Task: estimate the r2SCAN+rVV10 result for a-La19.4Ti10.2Al8.3O62 (remark: a learned potential made the glass).
Answer: mass density 5.172 g cm⁻³, modulus of elasticity 95.2 GPa, mean coordination of the cations 6.03, mean bond distance 2.255 Å and energy of formation -3.56 eV atom⁻¹

Task: estimate the r2SCAN+rVV10 result for a-Hf–Si–Al–O–N (16 at.% Hf, 13.6 at.% Si, 10.4 at.% Al, 30 at.% O and 30 at.% N) (remark: a learned potential made the glass).
Answer: mass density 6.178 g cm⁻³, modulus of elasticity 166 GPa, mean coordination of the cations 4.86, mean bond distance 1.955 Å and energy of formation -2.31 eV atom⁻¹

Task: estimate the r2SCAN+rVV10 result for a-Ta16.2W7.4Nb3.9O72.5 (remark: a learned potential made the glass).
Answer: mass density 6.630 g cm⁻³, modulus of elasticity 84.4 GPa, mean coordination of the cations 5.54, mean bond distance 1.930 Å and energy of formation -2.77 eV atom⁻¹

Q: What does r2SCAN+rVV10 give for a-Si–Mg–O–N (27.2 at.% Si, 15.3 at.% Mg, 32.7 at.% O and 24.7 at.% N) (remark: a learned potential made the glass)?
A: The mass density is 2.864 g cm⁻³, the modulus of elasticity is 147 GPa, the mean coordination of the cations is 4.27, the mean bond distance is 1.852 Å and the energy of formation is -2.14 eV atom⁻¹.

Q: What does r2SCAN+rVV10 give for amorphous Ge36Te64 (remark: a learned potential made the glass)?
A: The mass density is 5.404 g cm⁻³, the modulus of elasticity is 23.5 GPa, the mean number of nearest neighbours is 2.76, the mean bond distance is 2.681 Å and the energy of formation is 0.0584 eV atom⁻¹.

Q: What does r²SCAN give for MoCuAl amorphous alloy (atomic ratio Mo:Cu:Al = 42:36:22) (remark: a learned potential made the glass)?
A: The mass density is 8.050 g cm⁻³, the mean number of nearest neighbours is 12.4, the mean bond distance is 2.724 Å and the energy of formation is 0.0940 eV atom⁻¹.

Q: What does r2SCAN+rVV10 give for a-Si–Al–O–N (36.8 at.% Si, 5 at.% Al, 12.2 at.% O and 46 at.% N) (remark: a learned potential made the glass)?
A: The mass density is 3.040 g cm⁻³, the modulus of elasticity is 239 GPa, the mean coordination of the cations is 4.02, the mean bond distance is 1.740 Å and the energy of formation is -1.45 eV atom⁻¹.

Q: What does r2SCAN+rVV10 give for a-Hf18.9Si9Al6.5O65.6 (remark: a learned potential made the glass)?
A: The mass density is 6.419 g cm⁻³, the modulus of elasticity is 113 GPa, the mean coordination of the cations is 5.32, the mean bond distance is 1.959 Å and the energy of formation is -3.40 eV atom⁻¹.

Q: What does r2SCAN+rVV10 give for a-Ti20.3Ta9.8Ge1.6O68.3 (remark: a learned potential made the glass)?
A: The mass density is 5.347 g cm⁻³, the modulus of elasticity is 108 GPa, the mean coordination of the cations is 5.58, the mean bond distance is 1.939 Å and the energy of formation is -3.12 eV atom⁻¹.

Q: What does r2SCAN+rVV10 give for a-GeSbTeSe (atomic ratio Ge:Sb:Te:Se = 34:6:48:12) (remark: a learned potential made the glass)?
A: The mass density is 5.405 g cm⁻³, the modulus of elasticity is 25.1 GPa, the mean number of nearest neighbours is 2.79, the mean bond distance is 2.668 Å and the energy of formation is -0.00210 eV atom⁻¹.

Task: estimate the r²SCAN result for CoB amorphous alloy (atomic ratio Co:B = 72:28) (remark: a learned potential made the glass).
Answer: mass density 8.157 g cm⁻³, mean number of nearest neighbours 12.1, mean bond distance 2.365 Å and energy of formation -0.00339 eV atom⁻¹

Q: What does r2SCAN+rVV10 give for amorphous Si88Zr12 oxynitride with 74% N (remark: a learned potential made the glass)?
A: The mass density is 3.335 g cm⁻³, the modulus of elasticity is 209 GPa, the mean coordination of the cations is 4.29, the mean bond distance is 1.799 Å and the energy of formation is -1.58 eV atom⁻¹.

Q: What does r²SCAN give for FeCoB amorphous alloy (atomic ratio Fe:Co:B = 45:31:24) (remark: a learned potential made the glass)?
A: The mass density is 7.662 g cm⁻³, the mean number of nearest neighbours is 12.2, the mean bond distance is 2.422 Å and the energy of formation is -0.0151 eV atom⁻¹.

Q: What does r2SCAN+rVV10 give for a-Ti15.7Hf9Ta7.4O67.9 (remark: a learned potential made the glass)?
A: The mass density is 6.498 g cm⁻³, the modulus of elasticity is 123 GPa, the mean coordination of the cations is 5.86, the mean bond distance is 2.001 Å and the energy of formation is -3.34 eV atom⁻¹.

Task: estimate the r2SCAN+rVV10 result for a-Zn20.8Sn8.8In8.3Hf3.8O58.3 (remark: a learned potential made the glass).
Answer: mass density 6.552 g cm⁻³, modulus of elasticity 109 GPa, mean coordination of the cations 5.02, mean bond distance 2.060 Å and energy of formation -1.89 eV atom⁻¹

Q: What does r2SCAN+rVV10 give for a-Ti15.5W6.7Si4.6Nb3.7O69.5 (remark: a learned potential made the glass)?
A: The mass density is 4.459 g cm⁻³, the modulus of elasticity is 83.0 GPa, the mean coordination of the cations is 5.14, the mean bond distance is 1.863 Å and the energy of formation is -2.89 eV atom⁻¹.

Q: What does r2SCAN+rVV10 give for a-GeAsSbSe (atomic ratio Ge:As:Sb:Se = 23:18:18:41) (remark: a learned potential made the glass)?
A: The mass density is 4.907 g cm⁻³, the modulus of elasticity is 23.8 GPa, the mean number of nearest neighbours is 2.86, the mean bond distance is 2.525 Å and the energy of formation is -0.0794 eV atom⁻¹.

Q: What does r²SCAN give for amorphous W64Ta36 (remark: a learned potential made the glass)?
A: The mass density is 17.61 g cm⁻³, the mean number of nearest neighbours is 12.8, the mean bond distance is 2.926 Å and the energy of formation is 0.278 eV atom⁻¹.

Task: estimate the r²SCAN result for FeTaB amorphous alloy (atomic ratio Fe:Ta:B = 68:6:26) (remark: a learned potential made the glass).
Answer: mass density 8.182 g cm⁻³, mean number of nearest neighbours 11.9, mean bond distance 2.463 Å and energy of formation -0.0160 eV atom⁻¹

Q: What does r2SCAN+rVV10 give for a-Ta20.9Ba13.4O65.7 (remark: a learned potential made the glass)?
A: The mass density is 6.738 g cm⁻³, the modulus of elasticity is 57.6 GPa, the mean coordination of the cations is 6.43, the mean bond distance is 2.354 Å and the energy of formation is -3.20 eV atom⁻¹.

Task: estimate the r2SCAN+rVV10 result for a-Sn22.3In9.9W2.1O65.7 (remark: a learned potential made the glass).
Answer: mass density 6.768 g cm⁻³, modulus of elasticity 113 GPa, mean coordination of the cations 5.79, mean bond distance 2.079 Å and energy of formation -1.80 eV atom⁻¹

Task: estimate the r2SCAN+rVV10 result for a-SbSeS (atomic ratio Sb:Se:S = 39:17:44) (remark: a learned potential made the glass).
Answer: mass density 4.429 g cm⁻³, modulus of elasticity 22.0 GPa, mean bond distance 2.538 Å and energy of formation -0.198 eV atom⁻¹

Task: estimate the r2SCAN+rVV10 result for a-Bi8.7Hf2.1Zr1.7Te22.3O65.2 (remark: a learned potential made the glass).
Answer: mass density 6.322 g cm⁻³, modulus of elasticity 42.7 GPa, mean coordination of the cations 4.72, mean bond distance 2.096 Å and energy of formation -1.46 eV atom⁻¹

Task: estimate the r2SCAN+rVV10 result for a-Ta16.5Hf7.6Zr6.4O69.4 (remark: a learned potential made the glass).
Answer: mass density 7.627 g cm⁻³, modulus of elasticity 107 GPa, mean coordination of the cations 5.99, mean bond distance 2.041 Å and energy of formation -3.30 eV atom⁻¹

Q: What does r2SCAN+rVV10 give for a-GeSiTeSe (atomic ratio Ge:Si:Te:Se = 31:28:8:33) (remark: a learned potential made the glass)?
A: The mass density is 4.145 g cm⁻³, the modulus of elasticity is 40.0 GPa, the mean number of nearest neighbours is 3.18, the mean bond distance is 2.420 Å and the energy of formation is -0.0743 eV atom⁻¹.

Q: What does r2SCAN+rVV10 give for a-GeSiTe (atomic ratio Ge:Si:Te = 46:22:32) (remark: a learned potential made the glass)?
A: The mass density is 4.892 g cm⁻³, the modulus of elasticity is 49.8 GPa, the mean number of nearest neighbours is 3.36, the mean bond distance is 2.532 Å and the energy of formation is 0.113 eV atom⁻¹.

Q: What does r2SCAN+rVV10 give for a-Si23.4B9P2.1O65.5 (remark: a learned potential made the glass)?
A: The mass density is 2.190 g cm⁻³, the modulus of elasticity is 53.6 GPa, the mean coordination of the cations is 3.73, the mean bond distance is 1.564 Å and the energy of formation is -2.81 eV atom⁻¹.

Q: What does r2SCAN+rVV10 give for amorphous Ge35As34Se31 (remark: a learned potential made the glass)?
A: The mass density is 4.752 g cm⁻³, the modulus of elasticity is 33.3 GPa, the mean number of nearest neighbours is 3.03, the mean bond distance is 2.459 Å and the energy of formation is -0.0259 eV atom⁻¹.

Q: What does r²SCAN give for CoAlGaZr amorphous alloy (atomic ratio Co:Al:Ga:Zr = 56:19:14:11) (remark: a learned potential made the glass)?
A: The mass density is 7.276 g cm⁻³, the mean number of nearest neighbours is 12.3, the mean bond distance is 2.651 Å and the energy of formation is -0.164 eV atom⁻¹.

Task: estimate the r2SCAN+rVV10 result for a-GeSeS (atomic ratio Ge:Se:S = 8:36:56) (remark: a learned potential made the glass).
Answer: mass density 2.989 g cm⁻³, modulus of elasticity 10.3 GPa, mean number of nearest neighbours 2.16, mean bond distance 2.213 Å and energy of formation 0.0197 eV atom⁻¹

Q: What does a learned potential give for amorphous Si10Ga7Se83?
A: The mass density is 3.905 g cm⁻³, the total atom concentration is 32.11 atoms/nm³ and the mean number of nearest neighbours per atom is 2.369.

Q: What does r2SCAN+rVV10 give for a-Ta22.7Hf6.8O70.5 (remark: a learned potential made the glass)?
A: The mass density is 7.984 g cm⁻³, the modulus of elasticity is 101 GPa, the mean coordination of the cations is 5.83, the mean bond distance is 1.999 Å and the energy of formation is -3.17 eV atom⁻¹.